{"compound": "amorphous Si36N22C28H54 (SiCN:H, [H] = 39 at.%)", "system": "reaction Si-N + H2 → Si-H + H-N of one molecule with one Si-N bond, at one 1.77 Å bond picked for a low product, with the attacked Si bonded to 1 H, 1 N and 2 C, and the leaving N to 1 H and 2 Si at angles of 114° and 121° to the bond", "method": "PBE0-D3(BJ) on r²SCAN+rVV10 geometries", "remark": "the glass is a bond-switching model", "calculated gap of the cell at Γ (before the molecule comes) [eV]": 5.49, "calculated gap of the cell at Γ (with the molecule beside it, before it reacts) [eV]": 5.61, "calculated gap of the cell at Γ (at the transition state) [eV]": 5.18, "calculated gap of the cell at Γ (in the product) [eV]": 5.57}